Computed values

Crystal; Space group; System; Theory; Magnetic moment of V (at the transition state) [μB]
titanium trialuminide; I4/mmm; vacancy-mediated vanadium diffusion, begun from V on an Al site and an Al vacancy, lowest pair configuration with V relocated to an Ti site; RPBE on r2SCAN geometries; 0.96